Calculated properties

monoclinic V3GaO8 (Cm) was studied in MS-B86bl, where its largest local magnetic moment (spin contribution) equals 0.991 μ_B.

Within r2SCAN meta-GGA, Mo substituting for W in TaV2W2Si10 (I4/mmm) (12.5% Mo) is found to have an a-axis length of 3.187 angstrom, a unit-cell edge length c of 39.27 angstrom, an average distance from the impurity site to the 10 nearest atoms of 2.611 angstrom and a change in average atomic volume of 0.012 %.

Within BEEF-vdW, the point defect Sr_Cs in monoclinic CsRbTl2I4 (P2/m) (1 in 4) (remark: doubtful: the moment doesn't fit the electron count, so bands are partly filled on this k-mesh) is found to have a total spin moment per cell of 0.667 μ_B and a largest local magnetic moment (spin contribution) of 0.096 μ_B.

The (001) surface of Ni2Cu13 (P-1) (13.9 Å film) was studied in DFT (PBEsol), where its density of states N(E) averaged over approximately E_F ± 0.2 eV equals 0.433 states/eV per atom.

orthorhombic TiRh3In2 (Cmmm) was studied in BLYP, where its density of states N(E) averaged over approximately E_F ± 0.4 eV equals 0.522 states/eV per atom.

Within r2SCAN meta-GGA, Sb substituting for Si in SrCaSiO4 (P21/m) (1 in 4) is found to have a total spin moment per cell of 1 μ_B and a largest local magnetic moment (spin contribution) of 0.233 μ_B.

Within r2SCAN meta-GGA, monoclinic RuPtO4 (P21/c) is found to have an E_form of -0.90 eV per atom.

Within r2SCAN+rVV10, the neutral point defect V_S (site 3 of 4) in hexagonal ZrTaMo2S8 (P-6m2) (36-atom cell) (remark: doubtful: the cells may differ in a second way, such as a distortion that only some of them made, so their differences needn't come from the stated change) is found to have a largest displacement of a host atom of 0.209 angstrom.

Within r2SCAN meta-GGA, trigonal BaRhBiO6 (P312) is found to have an a-axis length of 5.425 angstrom and a unit-cell edge length c of 5.730 angstrom.

Within r2SCAN meta-GGA, the point defect Rh_Fe in cubic InFeF3 (Pm-3m) (1 in 7) is found to have an electron spin polarization in an energy window around E_F of -99.99 %, a total spin moment per cell of 27 μ_B and a largest local magnetic moment (spin contribution) of 3.673 μ_B.

The (110) surface of tetragonal Sc5PtIn4 (P4/mmm) (9.2 Å film) was studied in HSE06 hybrid DFT (remark: doubtful: it includes the strain energy of another functional's geometry), where its γ_surf equals 1.01 J m⁻².

Within PET-OMat-S (machine-learned potential), the point defect Zn_Ga in monoclinic Cu2Ga2S3Te (C2) (1 in 8) is found to have a ΔE_sub of -0.10 eV.

Within MACE-MPA-0+D3(BJ) (machine-learned potential), rhombohedral Mg2Cd2Se3Te (R3m) is found to have an E_form of -0.82 eV per atom.

Hf3C (P6322) was studied in RPA@r2SCAN, where its E_form equals -0.43 eV per atom.

Within DFT (PBEsol), monoclinic Co2Pt (C2/m) is found to have an a-axis length of 8.123 angstrom, a lattice constant b of 3.660 angstrom, a unit-cell edge length c of 5.156 angstrom, a crystal density of 14.27 g/cm^3, an average nearest-neighbor distance of 2.528 angstrom and a conventional-cell β of 108.2 degrees.

The (10-10) surface of hexagonal Nb2IrAl3 (P63/mmc) (8.9 Å film) was studied in r2SCAN+SOC, where its vacuum work function equals 3.94 eV.

The point defect Cl_Se (3-fold site) in cubic Sb5Se8 (F-43m) (1 in 32) was studied in r2SCAN meta-GGA (remark: doubtful: the cells may differ in a second way, such as a distortion that only some of them made, so their differences needn't come from the stated change), where its density of states N(E) averaged over approximately E_F ± 0.4 eV equals 0.307 states/eV per atom.

Within DFT (PBEsol), the (11-20) surface of trigonal La2LuScO6 (P3m1) (7.4 Å film) is found to have a conduction band minimum below the vacuum level of 1.23 eV.

Within PET-OMat-S (machine-learned potential), the neutral point defect V_C (next to 1 Fe) in monoclinic Y2FeC2 (C2/m) (30-atom cell, from the pure elements) is found to have an E_f of 1.16 eV.

Within DFT-LDA, a (0001) film of Rh2Co (about 13 Å thick ({111} on the underlying cubic axes), with Ru for the outermost Rh) is found to have a total magnetic moment per atom of 0.53 μ_B/atom.

Within r2SCAN meta-GGA, Se substituting for Te in CsRbHgTe (F-43m) (1 in 8) is found to have an a-axis length of 8.778 angstrom, an average distance from the impurity site to the 8 nearest atoms of 3.681 angstrom and a change in average atomic volume of -1.545 %.

The (10-10) surface of trigonal Ti2TaRu6Al3 (P-3m1) (11.1 Å film) was studied in r2SCAN+SOC (remark: doubtful: it includes the strain energy of another functional's geometry), where its γ_surf equals 2.82 J m⁻².

Within r2SCAN meta-GGA, the point defect Pt_Au (14-fold site) in monoclinic BaAu8Zn4 (C2/m) (1 in 16) is found to have a density of states N(E) averaged over approximately E_F ± 0.4 eV of 0.275 states/eV per atom.

Within r2SCAN+rVV10, the (100) surface of tetragonal YTiGe (I4/mmm) (4.0 Å film) is found to have a calculated band gap of 0.00 eV.